We ran DFT (r2SCAN) on AcAl3O7Sr (Cmm2) (at 600 K) and found that its a-axis phonon thermal conductivity κph is 2.2 W/m·K, its lattice thermal conductivity along the b axis is 2.6 W/m·K and its c-axis lattice thermal conductivity is 1.8 W/m·K.
We ran r2SCAN+U and HSE06 on MgMn3O7 (R-3) and found that its highest polar LO phonon frequency is 748 cm^-1.
When holes in α-cesium hydrogen difluoride (I4/mcm) is calculated with r2SCAN+SOC, the absolute Seebeck coefficient S(T = 600 K) at doping level N = 1e+18 cm⁻³ is 839 μV/K, the absolute Seebeck coefficient S(T = 600 K) at doping level N = 1e+19 cm⁻³ is 640 μV/K, the absolute Seebeck coefficient S(T = 600 K) at doping level N = 1e+20 cm⁻³ is 443 μV/K and the absolute Seebeck coefficient S(T = 600 K) at doping level N = 1e+21 cm⁻³ is 254 μV/K.
When O3-NaCrO2 (R-3m) is calculated with r2SCAN+U, the volume per atom is 10.2 Å³ per atom.